Computed values

Q: What does DFT (PBEsol) give for Ba2In7Sn (space group P-4m2, #115) (uniaxially strained by -0.5% along [110])?
A: The volume is 29.5 Å³/atom.

Q: What does SevenNet-l3i5+D3(BJ) (machine-learned potential) give for CBr3F3Ge (space group C2/m, #12)?
A: The volume is 24.8 Å³/atom.

Q: What does MACE-MPA-0 (machine-learned potential) give for BaSr3O3 (space group Imm2, #44) ((001) biaxial strain, ε = +1%)?
A: The volume is 29.1 Å³/atom.

Task: estimate the DFT (PBEsol) result for Rh6PdCu (space group C2/m, #12) (ordering with C2/m symmetry, 50% of pairs unlike).
Answer: volume 13.4 Å³/atom

Q: What does r2SCAN meta-GGA give for SbAs3Te6 (space group P21/m) (+2.4% biaxial strain in the (001) plane)?
A: The volume is 33.1 Å³/atom.

Task: estimate the MACE-MPA-0+D3(BJ) (machine-learned potential) result for InGa2Al3As6 (space group P3m1) (-0.8% uniaxial strain along [11-20]).
Answer: volume 23.7 Å³/atom

Task: estimate the DFT (PBEsol) result for Sr2Cu2O5 (space group Pbam) (-1.2% uniaxial strain along [100]).
Answer: volume 12.0 Å³/atom

Task: estimate the HSE06 hybrid DFT result for Mg2HgSSe2 (space group Cmc2_1, #36).
Answer: volume 26.1 Å³/atom